Relaxed structures from a DFT study of gaseous Zr(OMe)4(NHMe2); name: (dimethylamine)tetramethoxozirconium

They can include metastable forms and fragments. An ion may have rearranged or come apart. Learned potentials proposed many of the starting structures.

The neutral form of Zr(OMe)4(NHMe2) (6 C, 19 H, 1 N, 4 O and 1 Zr atoms, singlet), relaxed in ωB97X-D3(BJ):
31
pbc="F F F"
Zr 0.217 0.047 -0.181
C 2.417 2.224 -1.41
O 1.501 1.307 -0.9
H 2.353 3.188 -0.874
H 2.227 2.417 -2.482
H 3.451 1.847 -1.31
C -0.592 2.546 1.616
O -0.659 1.232 1.143
H -0.361 2.564 2.698
H -1.557 3.067 1.471
H 0.19 3.13 1.094
C -0.751 -0.046 -3.207
O -0.758 -0.387 -1.85
H -1.727 0.376 -3.512
H -0.559 -0.935 -3.836
H 0.029 0.705 -3.436
C 2.831 -1.614 0.571
O 1.463 -1.339 0.485
H 3.138 -1.76 1.623
H 3.083 -2.538 0.017
H 3.441 -0.792 0.152
C -2.793 -1.09 0.45
N -1.414 -1.522 0.715
C -1.183 -1.8 2.139
H -3.533 -1.824 0.816
H -2.959 -0.13 0.959
H -2.92 -0.942 -0.631
H -1.222 -2.363 0.178
H -1.301 -0.861 2.698
H -1.897 -2.546 2.534
H -0.155 -2.162 2.271

The cation of Zr(OMe)4(NHMe2) (6 C, 19 H, 1 N, 4 O and 1 Zr atoms, charge +1, doublet), relaxed in ωB97X-D3(BJ):
31
pbc="F F F"
Zr -0.514 0.829 0.606
C 2.513 1.494 -0.15
O 1.36 0.657 -0.144
H 3.325 1.011 -0.718
H 2.868 1.672 0.878
H 2.288 2.462 -0.626
C -2.155 3.42 -0.628
O -1.412 2.299 -0.205
H -2.425 4.047 0.237
H -3.078 3.093 -1.134
H -1.558 4.022 -1.332
C -2.171 -1.881 -0.197
O -1.182 -0.899 0.003
H -1.711 -2.824 -0.546
H -2.708 -2.096 0.741
H -2.901 -1.553 -0.956
C -0.549 1.197 3.893
O -0.457 0.989 2.502
H -1.075 2.142 4.102
H 0.459 1.247 4.333
H -1.102 0.369 4.364
C 1.625 -2.825 -0.515
N 1.353 -1.663 -1.306
C 0.797 -1.762 -2.621
H 0.75 -2.988 0.146
H 1.775 -3.712 -1.144
H 2.495 -2.636 0.132
H 1.443 -0.688 -0.843
H 1.48 -2.34 -3.269
H 0.624 -0.762 -3.035
H -0.156 -2.32 -2.567

The neutral form of Zr(OMe)3(NHMe2) (5 C, 16 H, 1 N, 3 O and 1 Zr atoms, doublet), relaxed in ωB97X-D3(BJ):
26
pbc="F F F"
Zr 0.331 0.196 0.585
C -1.556 2.586 -0.713
O -0.996 1.413 -0.216
H -0.873 3.093 -1.421
H -1.786 3.299 0.102
H -2.501 2.378 -1.251
C 1.286 1.435 3.519
O 0.935 0.987 2.249
H 0.757 0.863 4.303
H 2.373 1.324 3.691
H 1.029 2.503 3.646
C 3.133 -1.091 -0.577
O 1.826 -0.873 -0.147
H 3.159 -1.405 -1.639
H 3.617 -1.888 0.018
H 3.752 -0.179 -0.482
C -0.71 -1.195 -2.106
N -0.918 -1.465 -0.676
C -2.341 -1.568 -0.334
H -1.141 -0.213 -2.344
H 0.369 -1.167 -2.312
H -1.185 -1.96 -2.746
H -0.443 -2.331 -0.438
H -2.444 -1.832 0.728
H -2.81 -0.586 -0.491
H -2.863 -2.322 -0.95

The cation of Zr(OMe)3(NHMe2) (5 C, 16 H, 1 N, 3 O and 1 Zr atoms, charge +1, singlet), relaxed in ωB97X-D3(BJ):
26
pbc="F F F"
Zr 0.446 0.284 0.219
C -0.964 2.889 -1.241
O -0.465 1.695 -0.667
H -0.229 3.302 -1.948
H -1.167 3.629 -0.452
H -1.9 2.674 -1.781
C 0.542 0.587 3.505
O 0.417 0.358 2.114
H -0.12 -0.102 4.052
H 1.582 0.414 3.823
H 0.256 1.623 3.742
C 3.43 -0.396 -1.022
O 2.11 -0.215 -0.544
H 3.445 -1.209 -1.763
H 4.1 -0.655 -0.187
H 3.785 0.53 -1.499
C -0.951 -1.68 -1.726
N -0.903 -1.489 -0.253
C -2.248 -1.238 0.329
H -1.307 -0.751 -2.194
H 0.058 -1.907 -2.098
H -1.633 -2.5 -1.996
H -0.532 -2.341 0.165
H -2.164 -1.153 1.422
H -2.642 -0.295 -0.076
H -2.944 -2.053 0.078

The anion of Zr(OMe)3(NHMe2) (5 C, 16 H, 1 N, 3 O and 1 Zr atoms, charge -1, singlet), relaxed in ωB97X-D3(BJ):
26
pbc="F F F"
Zr 0.246 0.186 0.614
C -2.268 2.221 -0.274
O -1.349 1.313 0.194
H -1.783 3.144 -0.659
H -2.98 2.532 0.521
H -2.882 1.811 -1.109
C 1.833 1.485 3.241
O 1.212 0.975 2.122
H 1.242 1.29 4.159
H 2.836 1.032 3.394
H 1.976 2.583 3.162
C 3.027 -1.208 0.089
O 1.664 -1.085 -0.15
H 3.626 -0.878 -0.788
H 3.305 -2.263 0.298
H 3.365 -0.604 0.956
C -0.563 -0.724 -2.389
N -0.829 -1.273 -1.062
C -2.226 -1.634 -0.862
H -1.127 0.212 -2.515
H 0.51 -0.494 -2.47
H -0.853 -1.423 -3.2
H -0.208 -2.056 -0.883
H -2.341 -2.079 0.137
H -2.84 -0.722 -0.89
H -2.593 -2.342 -1.635
